Computed values

rev-vdW-DF2 predicts that the band of the Si-N stretch of NH2 bonded to Si (mixed with the motion of the slab's own bonds; one mode per cell) at the reacting site after the step NH3(g) → NH2* + H* (at two bonded surface atoms (bare Si and bare Si)) on otherwise hydrogen-terminated Si(110) surface (1.3 nm² cell) (remark: not checked against measurements; the product may have lower forms) has an IR intensity per cell with the field normal to the surface of 7.2 km/mol.